CH<sub>3</sub>CH<sub>2</sub>CH<sub>2</sub>CH<sub>2</sub> surface species on ScSi(010) with Sc and Si in the topmost layer (axis lengths c < a < b); rev-vdW-DF2; shortest C–Sc bond length between adsorbate and surface 2.34 angstrom; shortest H–Sc bond length between adsorbate and surface 2.25 angstrom; length of the longest C-C bond within the adsorbed species 1.53 angstrom